Calculated properties

GGA-PBEsol gives Ga2NP in P3m1 (+2.4% uniaxial strain along [0001]) (remark: without LO-TO splitting) a top optical phonon of 541 cm⁻¹.

HSE06@PBE gives Mo2 S1 Se2 Te1 in P21/m, monoclinic ((001) biaxial strain, ε_∥ = +2.4%, ε_⊥ = 0) a computed band gap of 1.1 eV.